First-principles data

Within B2GP-PLYP-D3(BJ)//ωB97X-D3(BJ), the gas-phase dissociative electron attachment e⁻ + MoEtCl → MoEt⁻ + Cl (remark: not checked against measurements; spin-contaminated) is found to have a thermochemical reaction threshold ΔE(0 K) of 4.01 eV. gas-phase CF<sub>3</sub>⁺ formation via e⁻ + P(CF<sub>3</sub>)<sub>3</sub> → P(CF<sub>3</sub>)<sub>2</sub> + CF<sub>3</sub>⁺ + 2e⁻ was studied in B2GP-PLYP-D3(BJ)//ωB97X-D3(BJ) (remark: not checked against measurements), where its thermochemical reaction threshold ΔE(0 K) equals 11.90 eV.